{"formula": "In-Ga-Zn oxide (amorphous, 2:1:1 metal atomic ratio)", "case": "In atom (bonded to 5 O; to 6 O without the defect; 3.52 Å from the defect) at an O vacancy holding one H (charge +1; as H on metal; the missing O was bonded to 1 In and 2 Ga; nearest metals In at 1.9 Å, Ga at 2.4 Å, Ga at 2.7 Å, Zn at 3.2 Å and Zn at 3.3 Å)", "xc": "HSE06 on r²SCAN geometries", "remark": "such values missed their lab check, which had only other elements; a learned potential made the glass", "C_Q(¹¹⁵In) [MHz]": -213}
{"formula": "RuCp2 adsorbed on a free monolayer of WS2", "case": "0.72 intact molecules per nm²", "xc": "r²SCAN+rVV10", "remark": "not checked against measurements", "E_ad (negative values indicate attraction to the surface) [eV]": -0.47}